Simulation summary

When Ba6RhPt2Au (R3) is calculated with r2SCAN meta-GGA, the volume per atom is 39.4 Å3/atom.